Simulation summary

compound & symmetry & theory & electric field gradient V$_{zz}$ at Sb [×10²¹ V/m²] & antimony electric field gradient (EFG) asymmetry parameter & abs(C$_Q$) for Sb [MHz] & highest pure quadrupole resonance frequency of antimony [MHz] \\
\hline
Y2PtSb & Amm2 & r2SCAN+rVV10 & -9.85 & 0.34 & 129 & 37.9 \\